First-principles data

Within r2SCAN meta-GGA, H migration by the interstitial mechanism in OsAl in Pm-3m (at the highest saddle for diffusion in three dimensions, H next to 3 Os and 2 Al) is found to have a minimum H-Os distance of 1.68 Å, a minimum H-Al distance of 1.76 Å, a distance from H to the nearest ideal Al lattice site of 1.57 Å and a H jump distance of 1.23 Å.